SiS2-type BeI$_2$
functional: r2SCAN+rVV10 shifted to the HSE06 gap
refractive index n along [100] at λ = 589 nm: 2.01
b-axis refractive index at 589 nm: 2.02
refractive index n$_c$ at 589 nm: 2.09
experiment: refractive index 1.988 (orthorhombic, at 589 nm, greatest principal value), refractive index 1.954 (orthorhombic, at 589 nm, middle principal value)

Fr$_4$AlSbCl$_{12}$ (P4/mmm, No. 123)
functional: r2SCAN+rVV10
electric field gradient (EFG) V$_{zz}$ at antimony nuclei: -0.31 ×10²¹ V/m²
Sb quadrupolar asymmetry parameter η$_Q$: 0.00
magnitude of C$_Q$(Sb): 4.12 MHz
Sb NQR frequency ν$_{NQR}$ (highest line): 1.24 MHz

LiTl2YbCl6 (P21/c)
functional: r2SCAN+rVV10
volume per atom: 25.6 Å³/atom

SrLaO$_2$I (Cmcm, No. 63)
functional: r2SCAN+rVV10
E$_{form}$: -3.11 eV/atom

ordered NiGa$_{0.75}$Al$_{0.25}$ (P4/mmm, No. 123)
functional: r2SCAN
G: 58.5 GPa
elastic modulus: 158 GPa
Poisson ratio (ν): 0.35
mass density: 8.24 g cm⁻³
bulk modulus: 178 GPa
universal elastic anisotropy index: 3.5

Hf-Ga compound Hf$_4$Ga$_3$ (P6/mmm, No. 191)
functional: r2SCAN
CIELAB lightness L*: 79
CIELAB a*: -1
b* value: -1
chroma (C*$_{ab}$): 2

Ta-Co-Au compound Ta$_2$Co$_3$Au$_2$ (R-3m, No. 166)
functional: r2SCAN
imaginary part of the dielectric constant due to interband transitions at 3 eV: 19
imaginary part of the dielectric constant due to interband transitions at 5 eV: 11

strontium bismuth titanium oxide (Sr$_2$Bi$_4$Ti$_5$O$_{18}$) (P1, No. 1)
functional: r2SCAN
hole mass 16° off [1−10]: 2.8 m₀
hole mass 15° off [110]: 3.4 m₀

PtU2S4 (Fdd2)
functional: r2SCAN
net magnetization: 0.31 T

MgFeRhIr (F-43m)
functional: r2SCAN
reflectance at a wavelength of 450 nm: 60 %
reflectance at a wavelength of 550 nm: 60 %
reflectance at a wavelength of 633 nm: 61 %
reflectance at a wavelength of 650 nm: 61 %

titanium nitride (Ti$_4$N) (Cmmm, No. 65)
functional: r2SCAN
reflectance at a wavelength of 450 nm: 53 %
reflectance at a wavelength of 550 nm: 52 %
reflectance at a wavelength of 633 nm: 53 %
reflectance at a wavelength of 650 nm: 53 %

Sr2PbI6 (C2/m)
functional: r2SCAN+rVV10 shifted to the HSE06 gap
refractive index extrapolated to infinite wavelength: 2.07
high-frequency relative permittivity: 4.26
index of refraction n for 589 nm light: 2.16
long-wavelength refractive-index anisotropy: 0.039
birefringence value (Δn) at λ = 589 nm: 0.048
V-number: 15

cesium platinum neptunium sulfide (CsPtNpS$_3$) (Cmcm, No. 63)
functional: r2SCAN+rVV10
electric field gradient (EFG) V$_{zz}$ at cesium nuclei: 8.51 ×10²¹ V/m²
Cs quadrupolar asymmetry parameter η$_Q$: 0.23
magnitude of C$_Q$(Cs): 0.706 MHz
Cs NQR frequency ν$_{NQR}$ (highest line): 0.150 MHz

Bi (Pmmn, No. 59)
functional: r2SCAN+rVV10
real permittivity ε′ at 633 nm: -35
ε$_2$ at 633 nm: 30

Ba3U2NpO9 (C2/m)
functional: r2SCAN+U
electron effective mass along an axis tilted 6 degrees from [10−1]: 26 m₀
electron effective mass along an axis tilted 13 degrees from [101]: 38 m₀
electron mass parallel to the b-axis: 38 m₀

Y$_6$GaP$_2$Se$_3$ (C2/m, No. 12)
functional: r2SCAN
electric field gradient (EFG) V$_{zz}$ at gallium nuclei: 6.68 ×10²¹ V/m²
Ga quadrupolar asymmetry parameter η$_Q$: 0.23
magnitude of C$_Q$(Ga): 27.6 MHz
Ga NQR frequency ν$_{NQR}$ (highest line): 13.9 MHz
electric field gradient (EFG) V$_{zz}$ at phosphorus nuclei: 0.60 ×10²¹ V/m²
P quadrupolar asymmetry parameter η$_Q$: 0.02